Calculated properties

HfSi2 (No. 63), off-center substitutional N at the Si site, Si 4c site with nearest-neighbor Si at 2.58 Å by DFT-r2SCAN (remark: not checked against measurements; only metastable, as the same atoms are lower as a pair) -> formation energy relative to that of N's most stable site (extreme Hf-rich limit, where a native defect costs no energy) 1.29 eV, formation energy relative to that of N's most stable site (extreme Si-rich limit, where a native defect costs no energy) 2.71 eV, formation energy relative to that of N's most stable site (chemical potentials midway between their two extremes) 1.33 eV